DFT results

- Ru in P63/mmc, complex formed by two interstitial carbon atoms, 96-site supercell, C–C distance 2.45 Å, 3 shared host neighbors, each C coordinated by 6 Ru: PBEsol on rescaled r2SCAN geometries (remark: not checked against measurements; may not be converged with the cell's size) E_b (positive if bound) -0.475 eV
- gas-phase dissociation SnCl2(OMe) → SnCl2 + OCH3: ωB97M-V//ωB97X-D3(BJ) (remark: not checked against measurements) bond dissociation energy (BDE) at 0 K 1.26 eV
- aqueous cleavage of the Si-As bond of Si(OH)3-AsH2 (a cluster model of arsenic-doped silicon) by OH⁻, 3 additional explicit water molecules, 1 M etchant, associative mechanism: PBE0-D3(BJ)/SMD//B3LYP-D4 (remark: this method missed its lab check; in ωB97M-V/SMD it lies below a neighboring minimum, so is no barrier from that side) G_rel(TS2) at 25 °C (Si–As bond rupture, isolated reactants = 0) 4.3 kJ/mol
- adsorbate-free Cu2O(111), ordered monolayer of the phosphonic acid C2H7O3P (R-PO(OH)2 → RPO3H* + H*, R = ethyl, H* on a surface anion), coverage 3.23 molecules nm⁻², 1 per surface cell: BEEF-vdW on rev-vdW-DF2 geometries (remark: not checked against measurements; a non-stoichiometric surface may be more stable; includes a rearrangement of the surface) reaction energy per molecule relative to the uncoated surface and gas-phase molecules (negative = favorable) -2.03 eV
- V_O in a-In-Ga-Zn-O (In:Ga:Zn = 3:1:2), independent structural model 3 with 168 atoms: HSE06 (relaxed in HSE06) + transition-state theory with r2SCAN prefactors (remark: a learned potential made the glass; not checked against measurements; corrected for the glass's own relaxation) log10(D [cm²/s]) (q = +2, T = 100 °C) -20.5, log10(D [cm²/s]) (q = +2, T = 200 °C) -16.4, log10(D [cm²/s]) (q = +2, T = 300 °C) -13.7, log10(D [cm²/s]) (q = +2, T = 400 °C) -11.9
- VAl3 in I4/mmm, vanadium self-interstitial, Al3Ti-type structure: PBEsol (remark: the same calculation in r2SCAN missed its lab check on diffusion in compounds; a lower path may exist) basal-plane migration energy 1.07 eV, Q⊥c (formation plus migration), stoichiometric crystal at 300 °C 5.82 eV, migration energy along the c axis 2.11 eV, activation enthalpy for diffusion parallel to c, ΔH_f + ΔH_m, at stoichiometry and 300 °C 6.86 eV
- isolated He⁰–Be⁰ atom pair, lowest state found, E(AB) − E(A) − E(B): scalar-relativistic r2SCAN (remark: not checked against measurements) E_int at R = 0.25 Å 181.3 eV, E_int at R = 0.3 Å 131.5 eV, E_int at R = 0.35 Å 97.57 eV, E_int at R = 0.4 Å 73.27 eV, E_int at R = 0.45 Å 55.46 eV, E_int at R = 0.5 Å 42.26 eV
- an isolated pair of neutral As and Re atoms, lowest electronic state found, spin-unrestricted: scalar-relativistic Hartree-Fock (remark: unlike r2SCAN's) number of spin-up minus spin-down electrons with the atoms 0.35 Å apart 2, number of spin-up minus spin-down electrons with the atoms 1.2 Å apart 2, number of spin-up minus spin-down electrons with the atoms 1.4 Å apart 2, number of spin-up minus spin-down electrons with the atoms 1.5 Å apart 2, number of spin-up minus spin-down electrons with the atoms 1.6 Å apart 2, number of spin-up minus spin-down electrons with the atoms 1.8 Å apart 2